DFT results

| Crystal | Symmetry | Case | Theory | Remark | ΔE$_{f}$ [eV atom⁻¹] |
|---|---|---|---|---|---|
| CaPdSn$_{4}$ | Cmcm | - | r2SCAN meta-GGA | - | -0.37 |
| ZrMoSi | Pnma | - | AM05 | doubtful: it includes the strain energy of another functional's geometry | -0.79 |
| TiSn2O6 | P-31m | P-31m order with 33% unlike pairs | r2SCAN meta-GGA | - | -2.30 |
| Li$_{2}$CaY$_{3}$S$_{6}$ | C2/m | - | r2SCAN-L | - | -2.14 |
| Cu$_{2}$RhAl$_{3}$ | P4/mmm | - | r2SCAN meta-GGA | - | -0.54 |
| FeRh2Al4 | I4/mmm | - | GGA-PBEsol | - | -0.70 |
| La$_{3}$Tl | Pm$\bar{3}$m | - | HSE06 hybrid DFT | - | -0.31 |
| CePt$_{2}$Zn$_{3}$ | P6/mmm | - | WC | doubtful: it includes the strain energy of another functional's geometry | -0.65 |